Simulation summary

| compound | case | method | avg. bond length (stretching bonds) [Å] |
|---|---|---|---|
| (2×1)-reconstructed Si(100) surface with each dimer atom capped by a single H | band of the Si-H stretch of SiH bonded to three Si (2 modes per cell) at the reacting site before the step Si-H* + HfCp(NMe2)3 → Si-Hf(C5H5)(NMe2)2* + HNMe2, 1.2 nm² cell | rev-vdW-DF2 | 1.505 |